crystal & symmetry & theory & volume [Å³ per atom] \\
\hline
monoclinic Rb₂Ba₃Br₈ & C2/m, No. 12 & r²SCAN+rVV10 & 46.4 \\